First-principles data

[hybrid DFT (HSE06)] Ag4WO5 in I4/m, +2% (001) biaxial strain, out-of-plane dimension fixed: calculated band gap = 1.06 eV
[HSE06+D3] Se2S in P1, -2.4% biaxial strain in the (001) plane: calculated band gap = 2.34 eV